Crystal & Space group & Method & Mean atoms-in-molecules (AIM) charge on Sr [e] & Mean atoms-in-molecules (AIM) charge on Co [e] & Mean atoms-in-molecules (AIM) charge on C [e] & Mean atoms-in-molecules (AIM) charge on N [e] \\
\hline
Sr$_3$CoC$_3$N$_3$ & P6$_3$/m, no. 176 & DFT (r2SCAN) & 1.53 & 0.01 & 0.16 & -1.69 \\